compound & case & theory & remark & thermodynamic energy threshold E_thr at 0 K [eV] \\
\hline
gas-phase dissociative ionization e⁻ + guan → (CH3)2CHNCNCH(CH3)2 + NMe2⁺ + 2 e⁻ & parent molecule: the neutral radical of the N,N'-diisopropyl-2-dimethylamidoguanidinato ligand & B2GP-PLYP-D3(BJ)//ωB97X-D3(BJ) & not checked against measurements; a ground state's spin is unsure; the ion is taken intact, though it has a lower isomer & 9.37 \\
BBr2⁻ + H dissociation channel of electron attachment to an isolated BHBr2 molecule & - & CCSD(T)//ωB97X-D3(BJ) & not checked against measurements & 2.68 \\
gas-phase dissociative electron attachment e⁻ + (SiMe2O)3 → C6H17O3Si3⁻ (SMILES [CH2][Si]1(C)O[Si](C)(C)O[Si](C)(C)O1) + H & parent molecule: hexamethylcyclotrisiloxane & r2SCAN-D4//ωB97X-D3(BJ) & not checked against measurements & 2.96 \\
the gas-phase dissociative electron attachment e⁻ + HfClBr3 → HfClBr2⁻ + Br & - & r2SCAN-D4//ωB97X-D3(BJ) & not checked against measurements & 3.44 \\
the gas-phase dissociative electron attachment e⁻ + Rh(EtCp)(CO)2 → Rh(CO)2 + EtCp⁻ & - & ωB97M-V//ωB97X-D3(BJ) & not checked against measurements & 2.07 \\
the gas-phase dissociative electron attachment e⁻ + ZrCpH3 → ZrCpH2⁻ + H & - & CCSD(T)//ωB97X-D3(BJ) & not checked against measurements & 2.42 \\
gas-phase dissociative electron attachment e⁻ + AlCl3(NMe3) → AlCl2(NMe3) + Cl⁻ & - & ωB97M-V//ωB97X-D3(BJ) & not checked against measurements & 1.95 \\
gas-phase ion-pair dissociation e⁻ + HSO2 → SO2⁺ + H⁻ + e⁻ & - & B2GP-PLYP-D3(BJ)//ωB97X-D3(BJ) & not checked against measurements & 12.43 \\
the gas-phase dissociative electron attachment e⁻ + SnMe3 → SnMe2⁻ + CH3 & - & ωB97M-V//ωB97X-D3(BJ) & not checked against measurements & 0.95 \\
dissociative electron ionisation of an isolated HCS molecule giving neutral CH, S⁺ and 2 outgoing electrons & - & CCSD(T)//ωB97X-D3(BJ) & not checked against measurements & 16.18 \\
gas-phase ion-pair dissociation e⁻ + NiCl2(C2H4) → NiCl(C2H4)⁺ + Cl⁻ + e⁻ & - & r2SCAN-D4//ωB97X-D3(BJ) & not checked against measurements & 7.81 \\
SnO + F⁻ channel of DEA to gaseous SnOF & - & CCSD(T)//ωB97X-D3(BJ) & not checked against measurements & -0.52 \\